Calculated properties

[PBE+SOC] AlSb, (001)-plane biaxial strain: +1.5%, cell clamped out of plane: calculated Eg = 0.80 eV; vs measured: unstrained AlSb (sphalerite, F-43m): band gap 1.58 eV (300 K, indirect)
[PBE0] AlPO4 in I-4: calculated Eg = 8.30 eV; vs measured: AlPO4 (phase not stated): optical gap 8.1 eV
[WC] CsCl in R-3m: calculated Eg = 5.24 eV; vs measured: CsCl (Pm-3m): band gap 8.1 eV
[WC] 3C-SiC in F-43m, +2.4% uniaxial strain along [110], other dimensions held: calculated Eg = 1.12 eV; vs measured: unstrained SiC (3C, F-43m): band gap 2.4 eV (300 K)